amorphous Al2O3 with 7.2 OH per 100 Å² of surface, reaction O-H* + MoOF4 → O-MoOF3* + HF at a full inhibitor layer of aniline (bound by aniline + OH* → C6H6N* + H2O; 4.5 per nm²), 1.11 nm² cell, gas at 10 Pa
functional: transition-state theory on rev-vdW-DF2//r2SCAN+rVV10
remark: not checked against measurements; from a constrained structure, not a true saddle; includes a rearrangement of the surface; one patch of a glass that a learned potential made; other bonds change too; the slab has a lower form; the true top may be higher; with estimated vibrations
log10 of net reaction events per site per second at 250 °C, disregarding competing reactions: -17.9
log10 of net reaction events per site per second at 400 °C, disregarding competing reactions: -14.1
log10 of net reaction events per site per second at 550 °C, disregarding competing reactions: -11.7

bare Cu(111), reaction HfCl4 → HfCl3* + Cl* at a full inhibitor layer of 2,2,6,6-tetramethyl-3,5-heptanedione (enol) (bound by Hthd → C11H19O2* + ½ H2; 1.3 per nm²), 1.48 nm² cell, gas at 10 Pa
functional: transition-state theory on optB88-vdW//r2SCAN+rVV10
remark: not checked against measurements; an unconfirmed saddle; includes a rearrangement of the surface; the inhibitors move aside, over an unknown barrier; with estimated vibrations
log10 of net reaction events per site per second at 150 °C, disregarding competing reactions: 4.2
log10 of net reaction events per site per second at 250 °C, disregarding competing reactions: 4.1
log10 of net reaction events per site per second at 350 °C, disregarding competing reactions: 4.1

bare TiN(100) surface, reaction [C4H12NSi]* + Mo(NtBu)2(NMe2)2 → NMe2* + [C4H12NSi]Mo(NtBu)2(NMe2)* (Mo(NtBu)2(NMe2)2 = bis(tert-butylimido)bis(dimethylamido)molybdenum) at a full inhibitor layer of bis(dimethylamino)dimethylsilane (bound by SiMe2(NMe2)2 → SiC4H12N* + C2H6N*; 1.1 per nm²), 1.78 nm² cell, gas at 10 Pa
functional: transition-state theory on r2SCAN+rVV10
remark: not checked against measurements; its electronic state is in doubt; other bonds change too; the product can fall back, so it assumes a further step that takes 1 s; with estimated vibrations
log10 of net reaction events per site per second at 150 °C, disregarding competing reactions: -30.9
log10 of net reaction events per site per second at 250 °C, disregarding competing reactions: -28.6
log10 of net reaction events per site per second at 350 °C, disregarding competing reactions: -27.0

bare Ru(0001), reaction Hf(NMe2)4 → C8H23HfN4* + H* (by C-H scission; Hf(NMe2)4 = tetrakis(dimethylamido)hafnium) at a full inhibitor layer of HCOOH (bound by HCOOH → CHO2* + ½ H2; 7.6 per nm²), 1.57 nm² cell, gas at 10 Pa
functional: transition-state theory on r2SCAN+rVV10
remark: not checked against measurements; assumes that the H is carried off; the inhibitors move aside, over an unknown barrier; with estimated vibrations
log10 of net reaction events per site per second at 150 °C, disregarding competing reactions: -6.5
log10 of net reaction events per site per second at 250 °C, disregarding competing reactions: -6.6
log10 of net reaction events per site per second at 350 °C, disregarding competing reactions: -6.6

amorphous SiO2 with 4.1 OH per 100 Å² of surface, reaction O-[C4H12NSi]* + TiCl4 → O-TiCl3* + [C4H12NSi]Cl at a full inhibitor layer of bis(dimethylamino)dimethylsilane (bound by SiMe2(NMe2)2 + H* → SiC4H12N* + C2H7N; 2.1 per nm²), less one molecule per cell,, 1.45 nm² cell, gas at 10 Pa
functional: transition-state theory on rev-vdW-DF2//r2SCAN+rVV10
remark: not checked against measurements; one patch of a glass that a learned potential made; the reference layer relaxed to a lower form; the slab has a lower form; with estimated vibrations
log10 of net reaction events per site per second at 150 °C, disregarding competing reactions: -16.1
log10 of net reaction events per site per second at 250 °C, disregarding competing reactions: -13.0
log10 of net reaction events per site per second at 350 °C, disregarding competing reactions: -10.9

bare W(110), reaction Mo(NtBu)2(NMe2)2 → Mo(NtBu)(NMe2)2* + NtBu* (Mo(NtBu)2(NMe2)2 = bis(tert-butylimido)bis(dimethylamido)molybdenum) at a full inhibitor layer of aniline (bound by aniline → C6H6N* + ½ H2; 2.0 per nm²), 1.48 nm² cell, gas at 10 Pa
functional: transition-state theory on rev-vdW-DF2//r2SCAN+rVV10
remark: not checked against measurements; an unconfirmed saddle; with estimated vibrations
log10 of net reaction events per site per second at 150 °C, disregarding competing reactions: -25.8
log10 of net reaction events per site per second at 250 °C, disregarding competing reactions: -22.1
log10 of net reaction events per site per second at 350 °C, disregarding competing reactions: -19.6

clean Mo(110), reaction Hf(NMe2)4 → C8H23HfN4* + H* (by C-H scission; Hf(NMe2)4 = tetrakis(dimethylamido)hafnium) at a full inhibitor layer of aniline (bound by aniline → C6H6N* + ½ H2; 2.6 per nm²), 1.54 nm² cell, gas at 10 Pa
functional: transition-state theory on optB88-vdW//r2SCAN+rVV10
remark: not checked against measurements; a product has no bond to the surface, and might desorb; assumes that the H is carried off; with estimated vibrations
log10 of net reaction events per site per second at 150 °C, disregarding competing reactions: -12.4
log10 of net reaction events per site per second at 250 °C, disregarding competing reactions: -11.2
log10 of net reaction events per site per second at 350 °C, disregarding competing reactions: -10.4

m-ZrO2(-111) hydroxylated with 4.5 bridging OH nm⁻², reaction O-H* + HfCl4 → O-HfCl3* + HCl at a full inhibitor layer of aniline (bound by aniline + OH* → C6H6N* + H2O; 2.3 per nm²), less one molecule per cell,, 1.33 nm² cell, gas at 10 Pa
functional: transition-state theory on ωB97M-V//r2SCAN+rVV10
remark: not checked against measurements; from a constrained structure, not a true saddle; the separated products may be too high; the true top may be higher; with estimated vibrations
log10 of net reaction events per site per second at 150 °C, disregarding competing reactions: 0.0
log10 of net reaction events per site per second at 250 °C, disregarding competing reactions: 2.5
log10 of net reaction events per site per second at 350 °C, disregarding competing reactions: 3.8

amorphous InGaZnO4 with 6.9 OH per 100 Å² of surface, reaction HfCl4 → HfCl3* + Cl* at a full inhibitor layer of aniline (bound by aniline + OH* → C6H6N* + H2O; 4.3 per nm²), less one molecule per cell,, 1.16 nm² cell, gas at 10 Pa
functional: transition-state theory on optB88-vdW//r2SCAN+rVV10
remark: not checked against measurements; from a constrained structure, not a true saddle; one patch of a glass that a learned potential made; the product can fall back, so it assumes a further step that takes 1 s; the slab has a lower form; with estimated vibrations
log10 of net reaction events per site per second at 150 °C, disregarding competing reactions: -2.0
log10 of net reaction events per site per second at 250 °C, disregarding competing reactions: -3.6
log10 of net reaction events per site per second at 350 °C, disregarding competing reactions: -5.2

amorphous Si3N4 with 4.3 NH2 and 4.3 NH per nm², reaction N-H* + AlMe2(OiPr) → N-AlMe(OiPr)* + CH4 (AlMe2(OiPr) = isopropoxodimethylaluminium), 1.16 nm² cell, gas at 10 Pa
functional: transition-state theory on optB88-vdW//r2SCAN+rVV10
remark: r2SCAN+rVV10 missed its lab check on sticking probabilities; its edge-sharing tetrahedra may be unusually reactive; one patch of a glass that a learned potential made; the slab has a lower form; with estimated vibrations
log10 of net reaction events per site per second at 150 °C, disregarding competing reactions: -2.1
log10 of net reaction events per site per second at 250 °C, disregarding competing reactions: 0.8
log10 of net reaction events per site per second at 350 °C, disregarding competing reactions: 1.9
log10 of net reaction events per site per second at 450 °C, disregarding competing reactions: 1.3

amorphous Ta2O5 with 4.7 OH per 100 Å² of surface, reaction [C6H5N]H* + Hf(NMe2)4 → [C6H5N]Hf(NMe2)3* + HNMe2 (Hf(NMe2)4 = tetrakis(dimethylamido)hafnium) at a full inhibitor layer of aniline (bound by aniline + OH* → C6H6N* + H2O; 3.9 per nm²), 1.27 nm² cell, gas at 10 Pa
functional: transition-state theory on ωB97M-V//r2SCAN+rVV10
remark: not checked against measurements; from a constrained structure, not a true saddle; one patch of a glass that a learned potential made; the slab has a lower form; with estimated vibrations
log10 of net reaction events per site per second at 150 °C, disregarding competing reactions: -12.9
log10 of net reaction events per site per second at 250 °C, disregarding competing reactions: -11.7
log10 of net reaction events per site per second at 350 °C, disregarding competing reactions: -10.9

wz-CoO(0001) with 5.7 bridging OH nm⁻², as a model of the native oxide on cobalt, reaction O-H* + MoOF4 → O-MoF4(OH)*, 1.40 nm² cell, gas at 10 Pa
functional: transition-state theory on r2SCAN+rVV10
remark: this method missed its lab check on sticking probabilities; a higher saddle may lie on the way; includes a rearrangement of the surface; its electronic state is in doubt; other bonds change too; the product can fall back, so it assumes a further step that takes 1 s; with estimated vibrations
log10 of net reaction events per site per second at 150 °C, disregarding competing reactions: -5.5
log10 of net reaction events per site per second at 250 °C, disregarding competing reactions: -4.3
log10 of net reaction events per site per second at 350 °C, disregarding competing reactions: -3.6
log10 of net reaction events per site per second at 450 °C, disregarding competing reactions: -3.0

amorphous HfO2 with 6.7 OH per 100 Å² of surface, reaction O-H* + SiMe(NMe2)3 → O-SiMe(NMe2)2* + HNMe2 (SiMe(NMe2)3 = tris(dimethylamino)(methyl)silane), 1.19 nm² cell, gas at 10 Pa
functional: transition-state theory on HSE06-D3(BJ)//r2SCAN+rVV10
remark: r2SCAN+rVV10 missed its lab check on sticking probabilities; one patch of a glass that a learned potential made
log10 of net reaction events per site per second at 150 °C, disregarding competing reactions: -3.5
log10 of net reaction events per site per second at 250 °C, disregarding competing reactions: -3.6
log10 of net reaction events per site per second at 350 °C, disregarding competing reactions: -3.7
log10 of net reaction events per site per second at 450 °C, disregarding competing reactions: -3.8

amorphous TiO2 with 4.1 OH per nm², reaction MoOF4 → MoOF3* + F*, 1.46 nm² cell, gas at 10 Pa
functional: transition-state theory on optB88-vdW//r2SCAN+rVV10
remark: r2SCAN+rVV10 missed its lab check on sticking probabilities; a lower path may exist; one patch of a glass that a learned potential made; the product can fall back, so it assumes a further step that takes 1 s; with estimated vibrations
log10 of net reaction events per site per second at 150 °C, disregarding competing reactions: -0.2
log10 of net reaction events per site per second at 250 °C, disregarding competing reactions: -2.6
log10 of net reaction events per site per second at 350 °C, disregarding competing reactions: -4.4
log10 of net reaction events per site per second at 450 °C, disregarding competing reactions: -5.7